KAu2PSe4 (I222, No. 23)
functional: MGGAC
harmonic average of the effective mass of holes over crystal directions: 0.542 mₑ

Nb2MoWSe8 (Pm), +2% biaxial strain in the (001) plane
functional: rev-vdW-DF2
mean atomic volume: 21.6 Å³/atom

FeMn3Ni3 (R3m, No. 160), -0.8% uniaxial strain along [0001]
functional: r²SCAN
lattice parameter along the a axis: 2.446 Å
lattice parameter c: 41.74 Å
density: 9.139 g/cm^3
mean distance to the closest neighbouring atom: 2.394 Å
shortest Fe–neighbor distance in the first coordination shell: 2.343 Å
longest Fe bond length in the first coordination shell: 2.480 Å

ScC2 (C2/c, No. 15)
functional: HSE12s
mean atomic volume: 11.5 Å³/atom

Cu2InGaS4 (I-42m, No. 121), at 4.5 GPa
functional: mBJ
average electron effective mass: 0.24 mₑ

ordered Al0.5In0.5S (R-3m, No. 166)
functional: r²SCAN
K0: 63 GPa

LiS8 (Cm, No. 8)
functional: HSE
remark: doubtful: the average over energy may be far from the value at the Fermi level itself, and can even change the other way
electronic density of states near the Fermi level (within about 0.2 eV): 0.131 states/eV per atom

ZnCd7SeTe7 (Pmm2, No. 25)
functional: r²SCAN
mean atomic volume: 33.6 Å³/atom